DFT results

crystal, symmetry, functional, result
Li₉Mg₈Ni₂, Cmmm, r2SCAN, E_form -0.02 eV per atom
LiSrMgGaSe₄, I-4, r2SCAN, E_form -1.45 eV per atom
Al₁₆Sb₁₉, R3, HSE06, calculated minimum vertical gap between the valence and conduction bands 1.21 eV; calculated band gap with SOC 0.99 eV
Zr₃C₂Te, P-3m1, r2SCAN, cell volume per atom 16.6 Å3/atom
Ti₂Os₃Ge, P-3m1, r2SCAN, bulk modulus B 272 GPa
CdZn3Sn4N8, P1, r²SCAN+rVV10, magnetization M 0.00 μB/atom
(010)-oriented Cd₁₄SnTe₁₆ surface, Cm, r²SCAN+rVV10, surface formation energy 0.41 J m⁻²
PuMo₆S₈, R-3, r2SCAN, ρ_calc 6.49 g/cm³; energy relative to the most stable decomposition products -56 meV per atom; cohesive energy per atom 5.10 eV per atom; Fermi-level density of states 0.38 per eV per atom
Ba16Ag15SiSb15Te, Amm2, HSEsol, magnetization M 0.00 μB/atom
(112)-oriented CsAgZrS₃ surface, Cmcm, r²SCAN+rVV10, surface formation energy 0.59 J m⁻²
Bi2GaZrVO9, P1, r²SCAN+rVV10, E_form -2.29 eV per atom
LiZn₂VMoO₈, R3, r2SCAN, cell volume per atom 14.8 Å3/atom